formula  symmetry  theory  formation energy [eV per atom]
BaAl2B2O7  R32  r2SCAN  -2.7